DFT results

1. Ba2CoO4 (Pnma): DFT (r2SCAN) density 5.62 g/cm³, energy above competing phases -11 meV/atom, cohesive energy 5.17 eV/atom
2. Ca2Rh2Al (C2/c): DFT (r2SCAN) density 5.02 g/cm³, energy above competing phases 10 meV/atom, cohesive energy 4.39 eV/atom, states at Fermi level 0.39 per eV per atom